## hexagonal In1 Zn3 (space group #194)
rMS-RPBEl results
near-Fermi-level density of states (DOS, window half-width ≈ 0.2 eV): 0.329 states/eV per atom

## rhombohedral In2 S1 Y2 (space group #166), +1% isotropic strain within the (0001) plane
DFT (r2SCAN) results
near-Fermi-level density of states (DOS, window half-width ≈ 0.2 eV): 0.590 states/eV per atom
energy relative to the unstrained structure: 1.393 meV/atom
average in-plane stress (tensile positive): 0.827 GPa

## Zr2TaSe4Te2 (space group C2/m)
r2SCAN+D3(BJ) results
remark: doubtful
near-Fermi-level density of states (DOS, window half-width ≈ 0.2 eV): 0.362 states/eV per atom

## tetragonal Ni1 Ru2 Ti1 (space group #123)
DFT (r2SCAN) results
near-Fermi-level density of states (DOS, window half-width ≈ 0.2 eV): 0.925 states/eV per atom
mean Fermi speed: 4.145 10⁵ m/s

## IrCu2Ga (space group P4/mmm)
DFT-PBEsol results
near-Fermi-level density of states (DOS, window half-width ≈ 0.2 eV): 0.299 states/eV per atom
mean Fermi speed: 6.035 10⁵ m/s
arithmetic mean of the Voigt and Reuss shear moduli: 81.89 GPa
Hill-averaged Young's modulus: 216.9 GPa
elastic constant C11: 282.0 GPa
elastic constant C12: 193.4 GPa

## cubic Al1 Zn3 (space group #221)
MS0 results
near-Fermi-level density of states (DOS, window half-width ≈ 0.2 eV): 0.283 states/eV per atom
mean Fermi speed: 13.97 10⁵ m/s

## tetragonal Ca1 Hf1 Pt2 (space group #123)
DFT (LDA) results
near-Fermi-level density of states (DOS, window half-width ≈ 0.2 eV): 0.539 states/eV per atom
mean Fermi speed: 5.544 10⁵ m/s

## trigonal Ag2 Cu1 Pt3 (space group #164), uniaxially strained by +2% along [11-20]
OFR2 results
near-Fermi-level density of states (DOS, window half-width ≈ 0.2 eV): 0.434 states/eV per atom

## tetragonal Si1 Ti1 Y1 (space group #129)
DFT-PBEsol results
near-Fermi-level density of states (DOS, window half-width ≈ 0.2 eV): 1.077 states/eV per atom

## HfNbInAl (space group P4mm)
TM results
near-Fermi-level density of states (DOS, window half-width ≈ 0.2 eV): 0.478 states/eV per atom
mean Fermi speed: 4.106 10⁵ m/s

## hexagonal C5 V4 W1 (space group #187), in the WMo4C5 lattice
AM05 results
near-Fermi-level density of states (DOS, window half-width ≈ 0.2 eV): 1.035 states/eV per atom
maximum spin magnetic moment on a single atom: 0.012 μB

## tetragonal Ag1 B1 Co1 (space group #129)
SCAN results
near-Fermi-level density of states (DOS, window half-width ≈ 0.2 eV): 0.361 states/eV per atom